Computed values

- N_O defect in amorphous InGaZnO₄ with a low mass density of 5.53 g cm⁻³: HSE (remark: a learned potential made the glass; not checked against measurements, and a related check on crystals missed; a single hole may be bound too weakly) standard deviation over sites of the transition level (+1/0) 0.56 eV, standard deviation over sites of the transition level (0/-1) 0.27 eV, standard deviation over sites of the transition level above valence band (+1/0) 0.59 eV, standard deviation over sites of the transition level above valence band (0/-1) 0.29 eV
- O vacancy binding two H atoms in amorphous In-Ga-Zn-O (In:Ga:Zn = 1:2:1): DD-PBE0 (remark: a learned potential made the glass; not checked against measurements) standard deviation over sites of the transition level (+2/0) 0.18 eV, standard deviation over sites of the transition level (+2/0, after any downhill hop at each charge) 0.23 eV
- a-InGaZnO (In:Ga:Zn = 2:1:1) with one O atom replaced by F: DD-PBE0 (remark: a learned potential made the glass; not checked against measurements; some sites trap no further electrons; some of its traps are shallow in r2SCAN, and may ionise in a larger cell) standard deviation over sites of the transition level (+1/-1) 0.37 eV
- one H atom captured in an O vacancy in a-InGaZnO_x (In:Ga:Zn = 3:2:1): HSE (remark: a learned potential made the glass; not checked against measurements; the RPA puts such levels lower in energy; leaves out sites that trap nothing; some of its traps are shallow in r2SCAN, and may ionise in a larger cell) standard deviation over sites of the transition level (+1/-1) 0.16 eV, standard deviation over sites of the transition level (+1/-1, after any downhill hop at each charge) 0.14 eV